Calculated properties

Task: estimate the DFT-PBEsol result for VO2 (I41/amd).
Answer: electronic DOS in a window of about ±0.2 eV centered on the Fermi energy 0.634 states/eV per atom, spin polarisation in the vicinity of the Fermi level 95.46 %, largest single-site spin moment (m_max) 1.034 μ_B and ΔE vs. fluorite phase -236.4 meV atom⁻¹

Task: estimate the DFT (LDA) result for Ga₂Al₂N₃P (R3m) (biaxial ε∥ = -1%, (0001) plane).
Answer: electronic DOS in a window of about ±0.2 eV centered on the Fermi energy 0.108 states/eV per atom

Task: estimate the DFT-PBEsol result for monoclinic Pt₃Si (biaxial ε∥ = -3%, (100) plane).
Answer: electronic DOS in a window of about ±0.2 eV centered on the Fermi energy 0.300 states/eV per atom, strain energy Es 26.64 meV atom⁻¹ and mean in-plane stress σ∥ (positive = tensile) -8.693 GPa

Task: estimate the DFT-r2SCAN result for LuNi4Ga2Al (R-3m).
Answer: electronic DOS in a window of about ±0.2 eV centered on the Fermi energy 0.447 states/eV per atom

Q: What does DFT-HSE06 give for Fe₂ZnSn₄ (R3̄m) (remark: not the ground state)?
A: The electronic DOS in a window of about ±0.2 eV centered on the Fermi energy is 0.368 states/eV per atom, the spin polarisation in the vicinity of the Fermi level is -12.17 % and the largest single-site spin moment (m_max) is 2.721 μ_B.

Task: estimate the DFT (LDA) result for Ba₂CoAuN (P4/mmm) (biaxial ε∥ = +1%, (001) plane).
Answer: electronic DOS in a window of about ±0.2 eV centered on the Fermi energy 0.492 states/eV per atom

Q: What does DFT (LDA) give for TiTa₂Mo (F4̄3m)?
A: The electronic DOS in a window of about ±0.2 eV centered on the Fermi energy is 1.512 states/eV per atom and the average Fermi velocity is 4.541 10⁵ m/s.

Q: What does r²SCAN+rVV10 give for Cr₂PdTe₆ (P3̄1m) (+1% strain applied along the [112̄0] axis)?
A: The electronic DOS in a window of about ±0.2 eV centered on the Fermi energy is 0.384 states/eV per atom, the spin polarisation in the vicinity of the Fermi level is 21.08 %, the largest single-site spin moment (m_max) is 3.109 μ_B, the strain energy Es is 0.296 meV atom⁻¹ and the σ_uniaxial (tensile > 0) is 0.431 GPa.

Task: estimate the WC result for AuCuIn₂ (P3m1).
Answer: electronic DOS in a window of about ±0.2 eV centered on the Fermi energy 0.401 states/eV per atom

Task: estimate the rev-vdW-DF2 result for Y3RhAgPdGa3 (P-6).
Answer: electronic DOS in a window of about ±0.2 eV centered on the Fermi energy 0.808 states/eV per atom

Q: What does DFT-PBEsol give for SbGa₃N₂As₂ (Cm) (under 3 GPa)?
A: The electronic DOS in a window of about ±0.2 eV centered on the Fermi energy is 0.207 states/eV per atom.

Task: estimate the WC result for ScNiCr₂O₆ (R3) (-3.6% strain applied along the [112̄0] axis).
Answer: electronic DOS in a window of about ±0.2 eV centered on the Fermi energy 0.479 states/eV per atom, spin polarisation in the vicinity of the Fermi level 99.98 % and largest single-site spin moment (m_max) 2.397 μ_B